DFT results

RPBE//r²SCAN+rVV10 run on rhodium (100) surface, bare before adsorption, with 7.0 × 10¹⁴ O atoms/cm² adsorbed, reaction O(g) → O(surface), simulation cell with a 1.15 nm² cross-section parallel to the surface (remark: r2SCAN+rVV10 missed its lab check) finished: mean differential reaction energy over the range from zero to this coverage = -4.48 eV
HSE06 + Boltzmann transport with a constant mean free path run on MoPt2-type VNi2, r²SCAN geometry, a < b < c setting (remark: the same calculation in r2SCAN missed its lab check; a component's sign depends on the scattering that is assumed; so anisotropic that a polycrystal's value can lie far from the mean) finished: ordinary Hall effect (OHE) coefficient in a weak a-axis magnetic field at 295 K (negative for electrons) = 0.400 ×10⁻¹⁰ m³/C, ordinary RH (B ∥ b, B → 0, 295 K) = -0.297 ×10⁻¹⁰ m³/C, normal Hall coefficient at 295 K in a weak magnetic field parallel to c (negative for n-type conduction) = 0.577 ×10⁻¹⁰ m³/C, orientationally averaged weak-field ordinary Hall coefficient at 295 K = 0.227 ×10⁻¹⁰ m³/C
r²SCAN+rVV10 run on amorphous HfO2 surface with an OH density of 6.7 nm⁻², reaction MeSO3H → O3SMe* + H* (by O-H scission; MeSO3H = methanesulfonic acid), cell footprint 1.19 nm² (remark: not checked against measurements; one patch of a glass that a learned potential made) finished: energy of the adsorbed products relative to the separated reactants = -2.15 eV
r²SCAN+rVV10 run on low-density amorphous SiO2, one HCl molecule, saddle point at a single cell's diffusion bottleneck, in an Si9O9 ring, centered 2.44 Å from the closest atom of the guest-free glass, closest contact d(H–O) = 1.67 Å (remark: the glass is a bond-switching model; the top is approximate, as no saddle converged) finished: q_Bader(molecule) = -0.02 e, molecular bond length d = 1.296 angstrom, largest atomic displacement u_max (glass atoms only) = 0.31 angstrom, ΔE_strain of the amorphous host = 0.17 eV
ωB97M-V//PBE0-D3(BJ) run on gas-phase reaction HfF4 + H2O → HfF3(OH) + HF (remark: not checked against measurements) finished: heat of reaction at 298 K (ΔH, negative if exothermic) = 39.1 kJ/mol, reaction Gibbs free energy at 298 K and 1 bar = 34 kJ/mol, reaction Gibbs free energy at 500 K and 1 bar = 31 kJ/mol, reaction Gibbs free energy at 700 K and 1 bar = 26 kJ/mol
rev-vdW-DF2 run on 4L-MoSe2 in the AbA-BcB-AbA-BcB configuration, stacking order: bottom → top, anions: uppercase (remark: not checked against measurements) finished: electrostatic potential offset of layer 2 relative to layer 1 (averaged over each layer's atoms, layers labelled from the bottom) = -40.8 mV, electrostatic potential offset of layer 3 relative to layer 2 (averaged over each layer's atoms, layers labelled from the bottom) = 49.8 mV, electrostatic potential offset of layer 4 relative to layer 3 (averaged over each layer's atoms, layers labelled from the bottom) = -61.4 mV
r²SCAN+rVV10 run on SF4 on Si(100)(2×1) with a single OH and a single H on each dimer, the OH groups aligned on one side of the row, molecular adsorbate, areal density 0.85 nm⁻² (remark: at best metastable, as a reacted form is lower in r2SCAN+rVV10) finished: q_ads (Bader, net) = -0.08 e, adsorption-induced vacuum level shift = 0.28 eV
r²SCAN run on non-crystalline In–Ga–Zn oxide with [In]:[Ga]:[Zn] = 1:4:1, O atom (bonded to 1 In, 1 Ga and 1 Zn; 3.68 Å from the defect) at interstitial H (charge -1; as a hydroxyl; nearest metals Ga at 2.6 Å, In at 2.7 Å, In at 2.8 Å, In at 2.9 Å and Zn at 2.9 Å) (remark: such values missed their lab check; a learned potential made the glass; metals trap two of the electrons, and in HSE06 such forms are almost never as stable as charge +1; includes a lasting rearrangement of the glass) finished: ¹⁷O C_Q = 5.39 MHz, asymmetry parameter of the nuclear quadrupole interaction = 0.68
transition-state theory on rev-vdW-DF2//r²SCAN+rVV10 run on clean (111) facet of Cu, reaction Ru(dmbd)(CO)3 → Ru(CO)3* + dmbd* (Ru(dmbd)(CO)3 = tricarbonyl(2,3-dimethylbutadiene)ruthenium) at a full inhibitor layer of pyridine (bound by pyridine → C5H4N* + ½ H2; 4.7 per nm²), surface cell area 1.48 nm², p = 10 Pa (remark: not checked against measurements; a surface atom is drawn up, over an unknown barrier; from a constrained structure, not a true saddle; with estimated vibrations) finished: log10 of the surface reaction rate constant relative to the adsorbed state, k in s⁻¹, T = 250 °C = -23.2
scalar-relativistic PBE0 run on pair of neutral Cd and Cs atoms in vacuum, head-on approach along the lowest potential curve found, at the stated c.m. energy (remark: not checked against measurements) finished: turning-point distance for a collision energy of 1000 eV = 0.735 angstrom, turning-point distance for a collision energy of 3000 eV = 0.529 angstrom
r²SCAN run on single N2 molecule in an interstitial position in amorphous 5:1 Ga-Zn oxide, charge 0, as an N2 molecule, with N bonded to no metal, and N bonded to Zn at 2.44 Å (remark: a learned potential made the glass) finished: d(N–N) = 1.094 angstrom, highest harmonic vibrational frequency of the defect atoms (host fixed) = 2382 cm-1, average partial charge of that nitrogen from Bader analysis = -0.05 e
ωB97M-V//ωB97X-D3(BJ) run on reaction of ScCl3 with HCOOH to form Sc(HCOO)Cl2 and HCl in the gas phase finished: transmission coefficient κ (Eckart tunneling, highest TS, 100 °C) = 1, transmission coefficient κ (Eckart tunneling, highest TS, 200 °C) = 1, transmission coefficient κ (Eckart tunneling, highest TS, 300 °C) = 1, transmission coefficient κ (Eckart tunneling, highest TS, 400 °C) = 1
PBE0-D3(BJ)//ωB97X-D3(BJ) run on cleavage of the MgCl–NCO bond in gas-phase MgCl(NCO) (remark: not checked against measurements) finished: ΔE_diss(0 K) = 4.57 eV
transition-state theory on PBE0-D3(BJ) run on the gas-phase reaction RuCpEt(CO)2 + H2 → RuCpH(CO)2 + C2H6 (remark: not checked against measurements; oxidative addition wasn't searched) finished: log10 of the pseudo-first-order rate constant in s⁻¹ at 100 Pa of co-reactant and 200 °C = -16.0, log10 of the pseudo-first-order rate constant in s⁻¹ at 100 Pa of co-reactant and 300 °C = -12.5, log10 of the pseudo-first-order rate constant in s⁻¹ at 100 Pa of co-reactant and 400 °C = -10.0
a collision-limit estimate on ωB97M(2)//PBE0-D3(BJ) run on gas-phase reaction CoCl2(tmeda) → CoCl(tmeda) + Cl, tmeda: tetramethylethylenediamine (remark: not checked against measurements) finished: log10 of an upper bound on the high-pressure rate constant in s⁻¹ at 200 °C = -26.0, log10 of an upper bound on the high-pressure rate constant in s⁻¹ at 300 °C = -18.5, log10 of an upper bound on the high-pressure rate constant in s⁻¹ at 400 °C = -13.3
scalar-relativistic LDA run on pair of neutral Ne and Ni atoms in vacuum, lowest-energy electronic solution found, classical scattering integral over the repulsive part of the pair potential, energy as ECM (remark: not checked against measurements) finished: diffusion cross section at 100 eV = 2.46 Å², diffusion cross section at 300 eV = 1.41 Å², diffusion cross section at 1000 eV = 0.676 Å², diffusion cross section at 3000 eV = 0.314 Å²
r²SCAN run on amorphous In-Ga-Zn oxide (In:Ga:Zn = 2:3:1), O atom (bonded to 1 In and 2 Ga; 3.00 Å from the defect) at interstitial H (charge -1; as H on metal; nearest metals Zn at 1.6 Å, Ga at 2.6 Å, Ga at 2.7 Å, Ga at 3.1 Å and Ga at 3.1 Å) (remark: not checked against measurements; a learned potential made the glass; usually not the lowest form at this charge; without the cell's charged background, about 0.2 eV higher per unit of positive charge; with the core hole its sign may differ) finished: initial-state ΔBE(O 1s) vs. the O mean in the defect-free film = -0.04 eV, initial-state contribution to the O 1s binding energy shift, referenced to the same atom with no defect present = -0.01 eV
r²SCAN+rVV10//rev-vdW-DF2 run on CH3CH2CH3 on Mo(321) (remark: the same calculation in rev-vdW-DF2 missed its lab check) finished: adsorption energy ΔE_ads (exothermic negative) = -0.73 eV, energy of formation from CH4(g) and H2(g) = 0.78 eV
r²SCAN-D4/SMD//B3LYP-D4 with 12 explicit outer waters run on coordination of the C2F3O2⁻ anion to [Cu(H2O)4]⁺ in water to yield neutral [Cu(C2F3O2)(H2O)3] and release one H2O, ligand, in any protonation state: trifluoroacetate (remark: the same calculation in ωB97M-V/SMD missed its lab check; the method's mean absolute error on like measurements is 1.9 log units) finished: lg K for complex formation at 25 °C = 0.6
ωB97X-D3(BJ) run on gaseous Mo(allyl)(CO), name: (allyl)(carbonyl)molybdenum (remark: a ground state's spin is unsure) finished: net Hirshfeld charge on the Mo atom = 0.53 e, Hirshfeld charge on the C3H5 (allyl) ligand = -0.24 e, carbonyl ligand Hirshfeld charge q(CO) = -0.29 e, Hirshfeld spin population on the Mo atom = 0.92, Hirshfeld spin population on the allyl ligand = 0.12, Hirshfeld spin population on the carbonyl ligand = -0.03
PBE0-D3(BJ)//ωB97X-D3(BJ) run on gas-phase dissociative electron attachment e⁻ + SnMeBr → SnMe⁻ + Br (remark: not checked against measurements) finished: minimum energy thermochemically required for the reaction at 0 K = 2.53 eV
r²SCAN on r²SCAN+rVV10 geometries run on 2H-WS2:V (P63/mmc, [V] = 7.7×10²⁰ cm⁻³, 4.17% of W sites), bulk layered compound, periodic impurities in the neutral charge state, lattice vectors from r2SCAN+rVV10 before doping, SOC off (remark: not checked against measurements) finished: folding-corrected band slope dE/dk at the Fermi surface relative to the undoped band's = 0.96, unfolded spectral weight at the Fermi wave vector kF = 88 %, projection of the band onto V atoms at the Fermi surface = 12 %, site-projected band weight at the Fermi surface (replaced atom, before doping) = 2.8 %
PBE0-D3(BJ)//ωB97X-D3(BJ) run on the gas-phase dissociative ionization e⁻ + ZrF4(OH2) → ZrF4⁺ + H2O + 2 e⁻ (remark: not checked against measurements) finished: minimum energy thermochemically required for the reaction at 0 K = 14.29 eV
harmonic transition-state theory on RPBE//rev-vdW-DF2 run on the reaction hfac* + HCOOH* → Hhfac* + HCOO* on Ir(111), Hhfac: hexafluoroacetylacetone (enol), hfac: hexafluoroacetylacetonate (remark: a lower minimum lies just before the saddle) finished: base-10 logarithm of the per-site forward rate constant in s⁻¹ at 200 °C and unit coverages = 13.0, base-10 logarithm of the per-site forward rate constant in s⁻¹ at 300 °C and unit coverages = 13.1, base-10 logarithm of the per-site forward rate constant in s⁻¹ at 400 °C and unit coverages = 13.1
PBE0-D3(BJ)/SMD//B3LYP-D4 run on the aqueous cleavage of the Si-N bond of Si(OH)3-NH2 (a cluster model of silicon nitride) by two HF, 3 further explicit waters, etchant at 1 mol/L, its parts already together, associative path (remark: this method missed its lab check; the change with temperature is unreliable; ωB97M-V's Si-N barriers are far below those from measured etch rates) finished: log10 of the per-bond transition state theory rate in s⁻¹ at 80 °C with 1 M preformed etchant complex = 10.3
HSE06 + one-dimensional multiphonon theory run on indium gallium zinc oxide (space group P2/m, no. 10), vacancy-N pair (V_O–N_O), ordered cations, at the O sites with nearest neighbours 2 Ga + 2 Zn (d_avg = 1.99 Å) and 2 Ga + 2 Zn (d_avg = 1.99 Å), spin moment 1 μB in the +2 charge state and 0 μB in the +1 charge state, with the +2 state in a metastable geometry (remark: the pair isn't bound at some charges; such values missed their lab check badly, and real capture can be far faster) finished: direct MPE hole capture cross section at 300 K (initial charge +1) = 1.4e-18 cm², direct MPE hole capture cross section at 150 K (initial charge +1) = 1.4e-19 cm², direct MPE hole capture cross section at 450 K (initial charge +1) = 4.2e-18 cm², hole capture coefficient Cp at 300 K by direct multiphonon capture, initial charge state +1 = 1.2e-11 cm³/s, activation energy of the hole capture cross section near 300 K for charge state +1 = 0.08 eV
ωB97M-V//ωB97X-D3(BJ) run on gas-phase ion-pair formation e⁻ + BMe(NH3) → B(NH3)⁺ + CH3⁻ + e⁻ (remark: not checked against measurements) finished: minimum energy thermochemically required for the reaction at 0 K = 9.53 eV
RPBE run on theta-copper dialuminide (space group I4/mcm, no. 140), Sb incorporated on the Cu sublattice (remark: not checked against measurements) finished: defect relaxation volume = 22.2 Å³, biaxial strain coefficient of the formation energy, (001) plane, tensile strain positive = -96 meV/%, dE_f/dε (uniaxial stress ∥ [100], tensile ε > 0) = -31 meV/%
harmonic transition-state theory on r²SCAN+rVV10//rev-vdW-DF2 run on the reaction OSiO* → SiO* + O* on Ru(0001) (remark: the same calculation in rev-vdW-DF2 missed its lab check on barriers) finished: log10 of the rate constant of the forward reaction in s⁻¹ at 200 °C = 4.6, log10 of the rate constant of the forward reaction in s⁻¹ at 300 °C = 6.2, log10 of the rate constant of the forward reaction in s⁻¹ at 400 °C = 7.3, log10 of the site-normalized backward rate constant in s⁻¹ at unit coverages, 300 °C = 4.5
r²SCAN+rVV10 run on tetragonal (P42/nmc) Hf0.5Zr0.5O2 with Se on 3.12% of the anion sites, stress-free, Hf16Zr16O62Se2 SQS supercell, one configuration (remark: not checked against measurements; the tetragonal cell is distorted, and is tetragonal only on average) finished: average high-frequency dielectric constant ε∞ = 5.11
r²SCAN-D4//ωB97X-D3(BJ) run on the gas-phase ion-pair formation e⁻ + MoF5(NCO) → MoF4(NCO)⁺ + F⁻ + e⁻ (remark: not checked against measurements) finished: minimum energy thermochemically required for the reaction at 0 K = 9.76 eV
DD-RSH-CAM run on ZnTe (space group F-43m), Ga on Zn's site (remark: spin-orbit coupling matters here, and is left out; this method missed its lab check) finished: trap level Et − Ev (+/-) = 2.01 eV, trap depth Ec − Et (+/-) = 0.80 eV